crystalline Ni3Ir deposited on a-HfSiO4; r2SCAN (remark: a learned potential made the glass); Φm,vac (separated metal slab) 5.031 eV; unrelaxed interfacial separation energy per unit area 1.076 J/m²
NaInS2 (10-14) (R-3m)/AlInN2 (010) (Pmc21) [wurtzite (10-10)] interface; r2SCAN+rVV10; ideal work of separation 0.99 J/m²; smallest cross-interface atomic separation 2.22 Å; interface dipole Δ -0.30 eV
PbTiO3 (100) (P4mm)/YSF (10-10) (P63/mmc) interface; r2SCAN+rVV10; ideal work of separation 0.66 J/m²; smallest cross-interface atomic separation 2.19 Å; interface dipole Δ 0.03 eV
ZrSiSe (001) (P4/nmm) on CaSnO3 (010) (Pnma); r2SCAN+rVV10 with HSE06 band edges (remark: this method failed a lab check: a barrier's change between two metals on one substrate); n-type SBH 1.75 eV; p-type SBH 2.45 eV
Ti9Se2 (100) (Pbam)/Dy2O3 (110) (Ia-3) interface; r2SCAN+rVV10; smallest cross-interface atomic separation 1.82 Å; interface dipole Δ 2.50 eV
Ge/In0.75Ga0.25P on In0.75Ga0.25P(110); HSE06 + SOC; hole barrier from Ge into In0.75Ga0.25P 1.034 eV; calculated bandgap of Ge 0.281 eV; calculated bandgap of In0.75Ga0.25P 1.564 eV
Ba (110)/ThO2 (111); r2SCAN+rVV10; interface distance d_int 2.64 Å
crystalline Al3Ta deposited on a-HfO2, with 4.5 interfacial O atoms per nm²; r2SCAN with HSE06 band edges (remark: a learned potential made the glass; doubtful); p-type SBH 4.259 eV
CuGaO2 (01-12) (R-3m) on top of MgAl2O4 (100) (Fd-3m); r2SCAN+rVV10 with HSE06 band edges; hole barrier from CuGaO2 into MgAl2O4 2.31 eV; electron barrier from MgAl2O4 into CuGaO2 -2.52 eV
AgAlTe2 (110) (I-42d) on top of AgInSe2 (110) (I-42d); r2SCAN+rVV10 with HSE06 band edges (remark: not checked against measurements); hole barrier from AgAlTe2 into AgInSe2 0.35 eV; electron barrier from AgInSe2 into AgAlTe2 1.43 eV
RuP2 (101) (Pnnm)/CaCl2 (010) (Pnnm) interface; r2SCAN+rVV10; ideal work of separation 0.48 J/m²; smallest cross-interface atomic separation 2.52 Å; interface dipole Δ -0.68 eV
HfGeTe4 (010) (Cmc21) on top of BP (110) (F-43m); r2SCAN+rVV10 with HSE06 band edges; hole barrier from HfGeTe4 into BP 0.71 eV; electron barrier from BP into HfGeTe4 -0.59 eV
YNi2 (111) (Fd-3m)/AgCoO2 (0001) (P63/mmc) interface; r2SCAN+rVV10; smallest cross-interface atomic separation 2.21 Å; interface dipole Δ -0.42 eV
Pd(111) on La2O3(0001) (A-type sesquioxide structure); r2SCAN+rVV10 with HSE06 band edges; n-type SBH 2.95 eV
Zn0.75Cd0.25S0.8125Se0.1875/Zn0.6875Cd0.3125S heterojunction grown on Zn0.6875Cd0.3125S(001); HSE06 + SOC; electron barrier from Zn0.75Cd0.25S0.8125Se0.1875 into Zn0.6875Cd0.3125S -0.050 eV; hole barrier from Zn0.75Cd0.25S0.8125Se0.1875 into Zn0.6875Cd0.3125S 0.198 eV; calculated bandgap of Zn0.75Cd0.25S0.8125Se0.1875 2.671 eV; calculated bandgap of Zn0.6875Cd0.3125S 2.819 eV
YIn3 on ZnS (110); r2SCAN; γ_int -0.33 J/m²
amorphous SiO2/predominantly crystalline HfO2 with an oxide layer of thallium at 3.6×10¹⁴ cations/cm²; r2SCAN with HSE06's opening (remark: a learned potential made the glass; this method failed its lab check); calculated band gap of the slab 4.266 eV
Hf3Ti deposited on a-ZrO2; r2SCAN with HSE06 band edges (remark: a learned potential made the glass; doubtful); p-type SBH 4.166 eV
NaTaO3/SrHf0.25Ge0.75O3 heterojunction grown on LSAT(001); a dielectric-dependent hybrid + SOC; hole barrier from NaTaO3 into SrHf0.25Ge0.75O3 -0.280 eV; calculated bandgap of NaTaO3 4.486 eV; calculated bandgap of SrHf0.25Ge0.75O3 4.730 eV
C (100) (Fd-3m) on top of HfO2 (100) (Pca21); r2SCAN+rVV10 with HSE06 band edges; hole barrier from C into HfO2 3.52 eV; electron barrier from HfO2 into C 2.78 eV [experiment: C on HfO2: Schottky barrier for electrons = 2.05 eV (graphene contact); the interface of C with HfO2: valence band offset = 2.6 eV (C's edge is the higher, 120 C ALD film on H-terminated diamond)]
In on GaP(001); r2SCAN with HSE06 band edges (remark: this method failed a lab check: a barrier's change between two contacts on one III–V crystal; this method failed a lab check: a barrier's change between two nitrides or other such compounds on Si or Ge); n-type SBH 1.48 eV; p-type SBH 0.76 eV [experiment: In on GaP: Schottky barrier for holes = 1.04 eV ((110) face, laterally homogeneous, image-force corrected, I/V)]
ZrO2 (100) (P42/nmc) on top of KCl (110) (Fm-3m); r2SCAN+rVV10 with HSE06 band edges; hole barrier from ZrO2 into KCl 0.88 eV; electron barrier from KCl into ZrO2 -0.02 eV
NbIr on Ga2AsP (110); r2SCAN; γ_int 0.75 J/m²
F-43m CdTe(110) on P21/m Bi2In4S9(001); r2SCAN+rVV10; ideal work of separation 0.34 J/m²; smallest cross-interface atomic separation 2.65 Å; interface dipole Δ 0.17 eV
SrBi2O4 (100) (C2/m) on top of Cu2GeS3 (010) (Cc); r2SCAN+rVV10 with HSE06 band edges; hole barrier from SrBi2O4 into Cu2GeS3 -1.35 eV; electron barrier from Cu2GeS3 into SrBi2O4 0.96 eV
Zr (0001)/rutile-structured TiO2 (101); r2SCAN+rVV10; interface distance d_int 1.20 Å
Al (110) (Fm-3m)/Pb2O3 (100) (P21/c) interface; r2SCAN+rVV10; smallest cross-interface atomic separation 1.75 Å; interface dipole Δ -0.04 eV
BeSe (110) (F-43m) on top of BeSiN2 (010) (Pna21); r2SCAN+rVV10 with HSE06 band edges; hole barrier from BeSe into BeSiN2 1.72 eV; electron barrier from BeSiN2 into BeSe -1.45 eV
VNi3 on diamond(111); r2SCAN; γ_int 3.30 J/m²
ZnSnSb2 (110) (I-42d)/CdZnTe2 (112) (P-4m2) [zincblende (110)] interface, coincidence cell 2; r2SCAN+rVV10; work of separation W_sep 0.98 J/m²; min. cross-interface atomic distance 2.60 Å; interface dipole Δ -0.03 eV
crystalline Ir3Ta deposited on a-Al2O3; r2SCAN (remark: a learned potential made the glass); Φm,vac (separated metal slab) 4.689 eV; unrelaxed interfacial separation energy per unit area 2.768 J/m²
Fe (110)/baddeleyite-structured ZrO2 (111); r2SCAN+rVV10; interface distance d_int 1.34 Å